First-principles data

interfacial F in the Ru(0001)/two-layer graphene coincidence supercell, most stable interstitial site, one solute atom per 0.82 nm², matched at 13:16 surface cells, rotated by 13.9°, graphene strained by -1% and -1%
functional: r2SCAN+rVV10
remark: not checked against measurements; an idealized interface, with no sites tried inside the graphene
segregation energy from a substitutional site in bulk Ru (negative if bound): -2.97 eV

Cr at the (21-31) TB in hcp Ru, Ru-site substitution at the site of greatest compression, GB area per solute 0.93 nm²
functional: r²SCAN
remark: this method missed its lab check
segregation energy from a substitutional site in bulk Ru (negative if bound): -0.10 eV